wurtzite GaN (P63mc), vacancy of Ga next to interstitial F, charge -1, spin 1/2, about C1 symmetry, nucleus: Ga with 4 N at 1.91 to 1.96 Å, 1.91 Å from the atom with the most spin; r²SCAN on HSE06 geometries (remark: the isotropic part lacks core polarization; in a test radical the isotropic part was over 25% off the all-electron value); A_iso(⁶⁹Ga): -101 MHz; b(⁶⁹Ga) (axial hf term, A∥ = a + 2b): 1.12 MHz